Q: What does LAK on r²SCAN geometries give for an O atom (bonded to 3 In; 2.83 Å from the defect) at interstitial H (charge -1; as H on metal; nearest metals Zn at 1.9 Å, In at 2.0 Å, Zn at 2.1 Å, Zn at 2.8 Å and In at 3.3 Å) in non-crystalline In-Zn oxide of metal composition In:Zn = 2:1 (remark: such values missed their lab check; a learned potential made the glass; usually not the lowest form at this charge)?
A: The quadrupole coupling C_Q of ¹⁷O is 3.35 MHz.

Task: estimate the HISS result for interstitial N in zinc-blende GaAs [F-43m] (net spin 1 μB at charge 0 and 0 μB at charge -1) (remark: such barriers missed their lab check, and real ones can be far lower).
Answer: Marcus capture barrier (electron capture at charge 0) 0.01 eV

Q: What does r²SCAN+rVV10//rev-vdW-DF2 give for AlHCl2* → AlHCl* + Cl* on Al/Cu-terminated θ-CuAl2(101) (remark: this method puts whole depositions too far uphill)?
A: The reaction energy (each species adsorbed separately) is -0.16 eV.

Q: What does RPBE//rev-vdW-DF2 give for CH3OH adsorbed on a (10-15) ruthenium surface already carrying 1.8 acetylacetonate groups per square nanometer (1.69 nm² cell, acac: acetylacetonate) (remark: the same calculation in rev-vdW-DF2 missed its lab check on clean surfaces)?
A: The adsorption energy (negative if bound) is -0.51 eV.

Q: What does r²SCAN-D4/SMD//B3LYP-D4 give for Si-Si bond oxidation by H2O2 in water (silicon cluster model SiH2(SiH3)-SiH3) (4 further explicit waters, etchant at 1 mol/L, multistep oxidation) (remark: this method missed its lab check)?
A: The Gibbs energy of the reactant complex relative to the separated reactants (25 °C) is 28.3 kJ/mol, the Gibbs energy of the intermediate relative to the separated reactants (with the bond whole, 25 °C) is 81.2 kJ/mol, the Gibbs energy of the second transition state relative to the separated reactants (Si-O forms, Si-Si breaks and O-O breaks, 25 °C) is 85.3 kJ/mol and the Gibbs energy of the product complex relative to the separated reactants (25 °C) is -454.2 kJ/mol.

Q: What does HSE06 on r²SCAN geometries give for an O atom (bonded to 1 In and 2 Ga; 3.24 Å from the defect) at an O vacancy (charge +2; the missing O was bonded to 2 In, 1 Ga and 1 Zn; nearest metals Ga at 1.6 Å, Zn at 1.9 Å, In at 2.5 Å, In at 2.7 Å and In at 3.3 Å) in amorphous phase of In-Ga-Zn-O with 2:1:2 cation stoichiometry (remark: such values missed their lab check; a learned potential made the glass; includes a lasting rearrangement of the glass)?
A: The quadrupole coupling C_Q of ¹⁷O is 6.23 MHz.

Task: estimate the HSE06 on r²SCAN geometries result for an O atom (bonded to 2 In and 1 Zn at 1.95 to 2.08 Å) in amorphous phase of In-Ga-Zn-O with 2:3:1 cation stoichiometry (defect-free, quenched sample 4) (remark: such values missed their lab check; a learned potential made the glass).
Answer: quadrupole coupling C_Q of ¹⁷O 3.68 MHz

Q: What does PBEsol on HSE06 geometries give for Ge on Al's site next to Hf on Al's site in α-Al2O3 [R-3c] (charge +1, spin 1/2, about C3 symmetry, nucleus: Al with 6 O at 1.83 to 2.05 Å, 2.92 Å from the atom with the most spin, mean of 3 alike) (remark: this charge is never the stable one; the sign means little, as η is near 1)?
A: The quadrupole coupling eQVzz/h of ²⁷Al is 3.23 MHz.

Q: What does r²SCAN give for C on Si's site next to a vacancy of N in beta-Si3N4 [P63/m] (on the N site with 3 Si neighbours at a mean 1.73 Å, net spin 0 μB at charge +1 and 1 μB at charge 0) (remark: other motions may carry the capture; such barriers missed their lab check, and real ones can be far lower)?
A: The Marcus capture barrier (electron capture at charge +1) is 0.61 eV.

Q: What does r²SCAN give for V_OH defect (one H inside an O vacancy) in amorphous SnO2 (charge +1, with H bonded to Sn at 1.79 Å, and 2.56 Å from the nearest O) (remark: a learned potential made the glass; this method's wavenumbers just missed their lab check)?
A: The highest harmonic wavenumber of H is 1530 cm-1 and the Bader charge of H is -0.43 e.

Q: What does r²SCAN ΔSCF on HSE06 geometries give for an O atom (bonded to 3 Al at 1.76 to 2.04 Å; 1.7 Å from the defect's centre; 3.5 Å into the amorphous Al2O3 from the interface) at an O vacancy (charge +2; 1.9 Å into the amorphous Al2O3 from the interface) in a stack of amorphous Al2O3 film on a β-Ga2O3(-201) substrate (remark: atoms' shifts narrowly missed their lab check; one small model of the interface; the glass has partly ordered)?
A: The core-level O 1s binding-energy shift (relative to the same atom without the defect) is 1.72 eV.

Q: What does TASK give for an As vacancy with added NH near the interface of Al2O3 on cation-terminated In0.5Ga0.5As(001) (2.0 Å into the In0.5Ga0.5As from interface 1, the upper cation-terminated (001) face of In0.5Ga0.5As against Al2O3) (remark: one site in one model; a metastable level in HSE06; the same calculation in HSE06 missed its lab check)?
A: The transition level above valence band of In0.5Ga0.5As (0/-1) is 0.57 eV.